First-principles data

CaHfLu2Se6 [Cmcm] | hybrid DFT (HSE06) | computed smallest direct band-gap energy Eg,dir 2.40 eV | computed Eg (with SOC) 1.84 eV
RbLiO2 [C2/m] | hybrid DFT (HSE06) | computed smallest direct band-gap energy Eg,dir 4.46 eV | computed Eg (with SOC) 4.46 eV
MgBr2 (magnesium bromide) [P-3m1] | r2SCAN+rVV10 | computed smallest direct band-gap energy Eg,dir 5.12 eV; vs lab value: band gap 8.2 eV
Ga2Se6SiTl2 [I4/mcm] | hybrid DFT (HSE06) | computed smallest direct band-gap energy Eg,dir 2.23 eV